Calculations on O-deficient site (V_O) with added H close to the a-ZrO2/a-Al2O3 interface (distance from interface 1 into the amorphous Al2O3: 0.9 Å) with HSE (remark: one site in one model; the passivant doesn't stay bonded at the defect; a nearby site is lower; a lower state of another sort isn't counted; includes a wider rearrangement of the stack; its depth differs with its charge; this method missed its lab check) yield a (+3/+1) charge transition level above the a-ZrO2 VBM of 2.98 eV.